First-principles data

With r²SCAN+rVV10, we obtain for Sb substituting for Se in W3Se2Te4 (P-6m2) (1 in 8) a ΔE_sub of 1.90 eV.
Calculations on a P dopant on an O site (3-fold site) in Zn2WO4 (#15) (substituted fraction x = 1/16) with rev-vdW-DF2 (remark: doubtful: it includes the strain energy of another functional's geometry) yield a ΔE_sub of 5.32 eV.
With OFR2, we obtain for a Bi dopant on a Cr site in C15 NbCr2 (substituted fraction x = 1/16) a ΔE_sub of 1.66 eV.
Calculations on a Br dopant on an I site (site 1 of 2) in Y7RuI12 (#148) (substituted fraction x = 1/24) with PET-OMat-S (machine-learned potential) yield a ΔE_sub of -0.57 eV.
Calculations on a W dopant on a Sc site in YSc2Pt9 (#123) (substituted fraction x = 1/4) with MACE-MPA-0 (machine-learned potential) yield a ΔE_sub of 3.25 eV.
With DFT-r2SCAN, we obtain for Rh substituting for Cd in cinnabar-type CdTe (P3121) (1 in 12) a ΔE_sub of 1.80 eV.
With DFT-PBEsol, we obtain for a B dopant on a C site in Sc2RuAgC (#123) (substituted fraction x = 1/6) a ΔE_sub of 1.01 eV.
Calculations on a Cd dopant on a Mg site in CaMgIn (#139) (substituted fraction x = 1/10) with r²SCAN+SOC yield a ΔE_sub of -0.13 eV.
Calculations on a S dopant on an As site (site 3 of 4) in In3Al3N2As4 (#156) (substituted fraction x = 1/12) with DFT-HSE06 (remark: doubtful: it includes the strain energy of another functional's geometry) yield a ΔE_sub of -0.75 eV.
Calculations on Pb substituting for Au in Nb3Au2 (I4/mmm) (1 in 10) with SevenNet-l3i5 (machine-learned potential) yield a ΔE_sub of 1.25 eV.
With PET-OMAD-S (machine-learned potential), we obtain for Nb substituting for Si in Zr2Si (I4/mcm) (1 in 8) a ΔE_sub of 3.36 eV.
With DFT-r2SCAN, we obtain for Ga substituting for Pb in Th5Pb3 (P63/mcm) (1 in 12) a ΔE_sub of 0.15 eV.
With r²SCAN+D3(BJ), we obtain for P substituting for Te (site 1 of 3) in TiPt2Se3Te3 (P3m1) (1 in 12) a ΔE_sub of 0.58 eV.
Calculations on a Mn dopant on a vanadium site (site 1 of 3) in V6MoRu (#123) (substituted fraction x = 1/24) with DFT-PBEsol yield a ΔE_sub of -0.47 eV.
With DFT-r2SCAN, we obtain for a Ta dopant on a Hf site in HfPd2Ag (#123) (substituted fraction x = 1/8) (remark: doubtful) a ΔE_sub of 1.64 eV.
Calculations on a Ti dopant on a Ca site in CaMg2La (#225) (substituted fraction x = 1/8) with BEEF-vdW (remark: doubtful: it includes the strain energy of another functional's geometry) yield a ΔE_sub of 1.29 eV.
Calculations on Tl substituting for In in Mg4Ag3In (P4/mmm) (1 in 4) with r²SCAN+SOC (remark: doubtful: it includes the strain energy of another functional's geometry) yield a ΔE_sub of 0.17 eV.
With DFT-HSE06, we obtain for a P dopant on a N site (site 1 of 3) in Hf6CN5 (#148) (substituted fraction x = 1/20) (remark: doubtful: it includes the strain energy of another functional's geometry) a ΔE_sub of 3.04 eV.
Calculations on a P dopant on a Ru site in Ba2LaRuO6 (#2) (substituted fraction x = 1/4) with DFT-HSE06 (remark: not the ground state) yield a ΔE_sub of -2.86 eV.
Calculations on a Fe dopant on an In site in B2 RhIn (substituted fraction x = 1/16) with DFT-PBEsol yield a ΔE_sub of 1.05 eV.
Calculations on Sn substituting for As in Zn2Si2P3As (C2) (1 in 4) with MACE-MPA-0 (machine-learned potential) yield a ΔE_sub of 1.31 eV.
Calculations on P substituting for Se (next to 4 Hg) in MgHg3Se2Te2 (Pmm2) (1 in 8) with DFT (LDA) (remark: doubtful: it includes the strain energy of another functional's geometry) yield a ΔE_sub of 1.04 eV.
Calculations on a Ta dopant on a Sn site in rock-salt SnSe (substituted fraction x = 1/16) with MACE-MPA-0 (machine-learned potential) yield a ΔE_sub of 0.71 eV.
With r²SCAN+SOC, we obtain for an As dopant on a Te site in Ag3VTe4 (#215) (substituted fraction x = 1/16) (remark: doubtful: it includes the strain energy of another functional's geometry) a ΔE_sub of 0.82 eV.
With DFT-HSE06, we obtain for a Sb dopant on a Nb site in C15 NbCo2 (substituted fraction x = 1/8) (remark: doubtful: it includes the strain energy of another functional's geometry) a ΔE_sub of -0.15 eV.
With DFT-PBEsol, we obtain for Ti substituting for V in VAl4O7 (Cmcm) (1 in 4) a ΔE_sub of -1.03 eV.
With DFT-HSE06, we obtain for a Hf dopant on a U site in UNi4Zn (#216) (substituted fraction x = 1/4) a ΔE_sub of -1.06 eV.
With DFT-PBEsol, we obtain for a Si dopant on a C site (site 1 of 3) in Ti4MoC5 (#166) (substituted fraction x = 1/20) a ΔE_sub of 3.31 eV.
Calculations on a Sn dopant on a P site in Li2SrAg2P2 (#166) (substituted fraction x = 1/8) with DFT-PBEsol yield a ΔE_sub of 1.31 eV.
With DFT-r2SCAN, we obtain for a S dopant on an O site in Y2AuP2O (#12) (substituted fraction x = 1/6) a ΔE_sub of 3.45 eV.
Calculations on Bi substituting for Mo (site 4 of 4) in Mo2S3Te (Pmm2) (1 in 8) with vdW-DF-C09 (remark: doubtful: it includes the strain energy of another functional's geometry) yield a ΔE_sub of 5.33 eV.
Calculations on Cd substituting for Pd in La4PdAg3 (P4/mmm) (1 in 4) with r²SCAN-L (remark: doubtful: it includes the strain energy of another functional's geometry) yield a ΔE_sub of 0.87 eV.